{"formula": "amorphous HfO2 with 6.7 OH per nm²", "case": "reaction O-H* + Ru(EtCp)2 → O-Ru(EtCp)* + EtCpH (Ru(EtCp)2 = bis(ethylcyclopentadienyl)ruthenium) at a full inhibitor layer of ethanol (bound by EtOH + OH* → C2H5O* + H2O; 5.9 per nm²), 1.19 nm² cell, gas at 10 Pa", "xc": "transition-state theory on rev-vdW-DF2//r2SCAN+rVV10", "remark": "not checked against measurements; from a constrained structure, not a true saddle; one patch of a glass that a learned potential made; the final products' energy is unknown; with estimated vibrations", "lg(r_net / s⁻¹) per site, competing pathways excluded, T = 150 °C": -76.5, "lg(r_net / s⁻¹) per site, competing pathways excluded, T = 250 °C": -62.2, "lg(r_net / s⁻¹) per site, competing pathways excluded, T = 350 °C": -52.5}
{"formula": "CaRh2B2", "sg": "Fddd", "case": "r2SCAN structure, axes a < b < c", "xc": "LAK + Boltzmann transport with a constant mean free path", "remark": "the same calculation in r2SCAN missed its lab check", "295 K ordinary Hall coeff. (low field, B along a, − for electrons, + for holes) [×10⁻¹⁰ m³/C]": 21.0, "normal Hall coefficient at 295 K (low field along b, negative for n-type conduction) [×10⁻¹⁰ m³/C]": 4.33, "ordinary Hall coefficient R0 in the low-field limit (T = 295 K, H ∥ c, negative for electrons) [×10⁻¹⁰ m³/C]": -6.54, "directional mean of the ordinary Hall coefficient for ωcτ ≪ 1 at 295 K (RH < 0 for electrons) [×10⁻¹⁰ m³/C]": 6.26}